Computed values

Q: What does optB88-vdW give for HfW3 intermetallic in #123?
A: The formation energy is 0.04 eV per atom.

Task: estimate the r²SCAN result for TiZnIn2 intermetallic in #123.
Answer: formation energy -0.17 eV per atom

Task: estimate the optB88-vdW result for VMnGa intermetallic in #107.
Answer: formation energy -0.22 eV per atom

Q: What does r²SCAN give for ordered AgInSe0.5S0.5Te in #5?
A: The formation energy is -0.45 eV per atom.

Task: estimate the HSE result for B4As3P in #8.
Answer: formation energy -0.19 eV per atom

Q: What does r²SCAN+rVV10 give for CaSc2ZrO6 (calcium scandium zirconium oxide) in #148?
A: The formation energy is -3.69 eV per atom.

Q: What does GGA-PBEsol give for ordered BeCdZn0.5Hg0.5S3 in #8?
A: The formation energy is -0.64 eV per atom.

Q: What does rVV10 give for ScSbSeTe2 in #12?
A: The formation energy is -0.79 eV per atom.

Q: What does AM05 give for MnRhPtZn intermetallic in #216 (remark: doubtful: it includes the strain energy of another functional's geometry)?
A: The formation energy is -0.34 eV per atom.

Q: What does GGA-PBEsol give for Al3P2Sb in #115?
A: The formation energy is -0.37 eV per atom.

Task: estimate the GGA-PBEsol result for Hf2SiGeO8 in C222.
Answer: formation energy -2.75 eV per atom

Task: estimate the r²SCAN result for Ga2STe2 in #9.
Answer: formation energy -0.53 eV per atom

Q: What does LDA give for triclinic CaGe2O5 (remark: doubtful: it includes the strain energy of another functional's geometry)?
A: The formation energy is -2.42 eV per atom.

Task: estimate the r²SCAN+SOC result for BiCs4AsSb4 in #42 (remark: doubtful: it includes the strain energy of another functional's geometry).
Answer: formation energy -0.51 eV per atom

Task: estimate the HSE result for Zn5S2Te3 in Imm2.
Answer: formation energy -0.71 eV per atom

Task: estimate the mBEEF result for MgSnF6 in Fm-3m.
Answer: formation energy -3.14 eV per atom